At the LAK on r2SCAN geometries level, an In atom (bonded to 5 O; 3.79 Å from the defect) at an O vacancy holding one H (charge -1; as H on metal; the missing O was bonded to 4 In; nearest metals In at 2.0 Å, In at 2.2 Å, In at 2.3 Å, In at 2.4 Å and Zn at 3.3 Å) in amorphous indium zinc oxide with an atomic In:Zn ratio of 5:1 (remark: such values missed their lab check, which had only other elements; a learned potential made the glass; it may ionize in a larger cell; metals trap two of the electrons, and in HSE06 such forms are almost never as stable as charge +1) shows a ¹¹⁵In nuclear quadrupole coupling constant (C_Q) of -115 MHz. According to TASK, O interstitial near the amorphous HfO₂/amorphous InGaZnO₄ interface (defect 5.9 Å deep in amorphous InGaZnO₄ from interface 2, attached to 1 In, 1 O and 1 Zn when its charge is 0, to 1 Ga, 1 In and 1 Zn when it is -2) (remark: one site in one model; its depth differs with its charge; the same calculation in HSE06 missed its lab check) has an effective U for charge state -1 of -0.55 eV. According to r2SCAN+rVV10 on rescaled r2SCAN geometries, the sulfur interstitial (Sᵢ) in molybdenum nitride (MoN) (space group Pnma, #62) (most stable configuration, S chemical potential from H₂S (reactant) and H₂ (product)) (remark: not checked against measurements; the defect's cell may have distorted, which slightly raises its energy; the small cell strains the interstitial, raising its energy) has a dissolution energy neglecting zero-point vibrations of 4.18 eV and a dissolution energy with r2SCAN zero-point correction of 4.13 eV. According to RPBE//r2SCAN+rVV10, the etch reaction CaO(s) + 2 Hhfac(g) → Ca(hfac)2(g) + H2O(g) of CaO bulk (space group Fm-3m) (remark: only r2SCAN+rVV10 has a lab check's verdict) has a total reaction energy per atom removed of -0.91 eV. At the r2SCAN level, boron interstitial migration in ScAl intermetallic (space group Pm-3m, #221) (highest saddle point for 3D diffusion, B coordinated by 3 Al and 2 Sc, host Al displaced from lattice sites) shows a lower local-mode energy ħω_⊥ of boron transverse to the path (frozen host) of 51 meV and a ħω of B (stiffer of two modes perpendicular to the path, fixed host) of 78 meV. At the LAK with a full core hole on r2SCAN geometries level, an O atom (neighbours Ga at 1.89 Å (which has 5 O), In at 2.27 Å (5 O), In at 2.28 Å (6 O), In at 2.34 Å (7 O)) in amorphous mixed oxide of indium, gallium and zinc in the atomic proportions 4:1:1 (no defects, quench #6, broadening = 1 eV, energy calibrated to expt. ZnO peak) (remark: such values missed their lab check; a learned potential made the glass) shows a leading-edge position of the O K-edge XAS at σ_abs = 0.25 Mb of 531.93 eV, an absorption-weighted mean photon energy ⟨E⟩ at the O K edge from 528 to 548 eV of 538.33 eV, a photon energy of the 1st of 2 absorption maxima at the oxygen K edge of 533.7 eV and an absorption peak position E_peak at the O K edge (peak 2 of 2) of 537.7 eV. According to PBEsol with a finer k-mesh on r2SCAN+rVV10 geometries, a shorted capacitor of polar (Pca21) HfO2 (001) between W(110) electrodes (8 cation planes thick, bcc W strained to fit the film, abrupt single-domain model, polarization counted from cubic fluorite, with 1/2 N added for each outermost cation at its top interface, polarized away from the top interface) (remark: the same calculation in HSE06 missed its lab check) has an electron barrier height for polarization directed away from the interface of 1.65 eV, an electron barrier height for polarization directed toward the interface of 2.07 eV, a p-type Schottky barrier with polarisation pointing away from the interface of 2.75 eV and a hole barrier Φ_h at the interface with positive bound polarization charge of 2.33 eV. At the TASK level, interstitial H near the interface of amorphous La2O3 on amorphous HfO2 (0.7 Å into the amorphous La2O3 from interface 1, bonded to 1 O at charge +1, bonded to 1 Hf + 2 La at charge -1) (remark: one site in one model; shallow levels aren't counted; its depth differs with its charge) shows a most stable defect charge state with the Fermi energy at the amorphous La₂O₃ valence-band edge of 1 e and a stable charge state with the Fermi level at the conduction band minimum of a-La₂O₃ of -1 e. At the r2SCAN level, Ru substituting for Al at the Σ5 (310)[001] symmetric tilt grain boundary in θ-CuAl2 (solute coverage 1.1 atoms/nm²) (remark: not checked against measurements; may include another fault beside the boundary) shows a segregation energy from the same sort of site in bulk CuAl₂ (negative if bound) at the most stable site of -0.72 eV. According to rev-vdW-DF2, an ordered monolayer of the silanetriol C11H24O3Si (O-H* + R-Si(OH)3 → O-Si(OH)2R* + H2O, R = undec-10-enyl) on OH-terminated α-Al₂O₃(0001) with a bridging OH density of 15.3 nm⁻² (2-molecule cell, 3.41 molecules/nm²) (remark: the silanes aren't cross-linked) has a number of gauche dihedrals in the tail chains of 1 per cell, an average number of bonds anchoring the adsorbate to the surface of 1 per molecule and a mean bond length between adsorbate Si and surface O of 1.67 angstrom. At the r2SCAN level, an O atom (bonded to 1 In, 1 Ga and 2 Zn; 2.90 Å from the defect) at an O vacancy (charge +2; the missing O was bonded to 1 In, 2 Ga and 1 Zn; nearest metals In at 2.1 Å, Zn at 2.3 Å, Ga at 2.4 Å, Ga at 2.4 Å and In at 2.8 Å) in amorphous In-Ga-Zn oxide (In:Ga:Zn = 1:3:2) (remark: not checked against measurements; a learned potential made the glass; without the cell's charged background, about 0.2 eV higher per unit of positive charge; with the core hole its sign may differ) shows an O 1s binding energy shift in the initial-state approximation, relative to the O mean in the pristine film of 0.32 eV and an initial-state O 1s core-level shift (CLS) from the same atom's binding energy in the pristine structure of 0.04 eV. According to HSE06, potassium substituting for yttrium (KY) in yttrium aluminum nitride (YAl₃N₄) (space group Cm, #8) (ordered phase of the alloy) (remark: this charge state isn't settled) has a shortest K–N bond length, q = +4 of 2.57 angstrom, a K displacement from the ideal lattice site, charge state +4 of 1.80 angstrom, a shortest K–N bond length, q = +3 of 2.48 angstrom, a K displacement from the ideal lattice site, charge state +3 of 0.43 angstrom, a shortest K–N bond length, q = +1 of 2.30 angstrom and a K displacement from the ideal lattice site, charge state +1 of 0.30 angstrom. At the harmonic transition-state theory on r2SCAN+rVV10//rev-vdW-DF2 level, the reaction RhCp(CO)2* → Rh(CO)2* + (Cp)* on Rh(211) precovered with 7.3 CO per nm² (1.78 nm² surface supercell) (remark: the same calculation in rev-vdW-DF2 missed its lab check on clean surfaces' barriers; the barrier may be too high, as the path starts above the reactants' lowest state; the slab's lower magnetic state isn't used; may be too fast, as any rise to the separated fragments isn't counted) shows a log10 of the rate constant of the forward reaction in s⁻¹ at 200 °C of 4.1, a log10 of the rate constant of the forward reaction in s⁻¹ at 300 °C of 5.6, a log10 of the rate constant of the forward reaction in s⁻¹ at 400 °C of 6.5 and a decadic logarithm of the reactive sticking coefficient at 300 °C in the absence of blocking by the layer of 0.0. At the rev-vdW-DF2 level, CH₃C(C)NCCH₂ on the Al/Cu-terminated η2-CuAl(001) surface, with a the longest and b the shortest cell axis (remark: this method missed its lab check) shows a formation energy taking CH₄(g), NH₃(g) and H₂(g) as reference states of 5.86 eV. According to r2SCAN+rVV10, a single Ta adatom on free-standing pristine monolayer h-BN under 6% biaxial tensile strain (transition state for permeation through the layer) has a deformation energy, E_def, of the 2D sheet of 13.05 eV. At the HSE06 level, titanium substituting for antimony (TiSb) in antimonselite (Sb₂Se₃) (Wyckoff position 4c, coordinated by 5 Se at an average distance of 2.84 Å) (remark: a lower state may be missing; less sure for a partly filled d or f shell; this method missed its lab check) shows a (+1/0) defect level above the top of the valence band of 0.88 eV and a (+1/0) defect level below the bottom of the conduction band of 0.56 eV.